First-principles data

crystal, symmetry, method, refractive index in HSE06, birefringence in HSE06, measured
orthorhombic dibarium silicate, -, "HSE06, on the structure from r2SCAN, of the electrons alone, at long wavelengths", 1.793, 0.029, "refractive index = 1.83 (at 589 nm, greatest principal value)"
K2BaW2O8, R-3m, "HSE06, on the structure from r2SCAN, of the electrons alone, at long wavelengths", 1.667, 0.036, -
CsAlO2, Fd-3m, "HSE06, on the structure from r2SCAN, of the electrons alone", 1.733, 0.000, -
elpasolite (dipotassium sodium aluminum hexafluoride), -, "HSE06, on the structure from r2SCAN, of the electrons alone, at long wavelengths", 1.383, 0.000, "refractive index = 1.376 (elpasolite, at 589 nm)"
Cs6W2MoO12, Fddd, "HSE06, on the structure from r2SCAN, of the electrons alone, at long wavelengths", 1.575, 0.033, -
K2Cd(TeO3)2, R-3m, "HSE06, on the structure from r2SCANh, of the electrons alone, at long wavelengths", 1.760, 0.203, -
HgNiS2, P21/c, "HSE06, on the structure from r2SCAN+rVV10, of the electrons alone, at long wavelengths", 3.076, 0.150, -
CsLa(SeO4)2, P21/c, "HSE06, on the structure from r2SCAN, of the electrons alone, at long wavelengths", 1.654, 0.111, -